First-principles data

Calculations on gaseous MnEt(CO)4⁺ (doublet, cation of: tetracarbonyl(ethyl)manganese) with ωB97X-D3(BJ) yield a lowest Hirshfeld spin population on one carbonyl ligand of -0.02 and a highest Hirshfeld spin population on one carbonyl ligand of 0.06.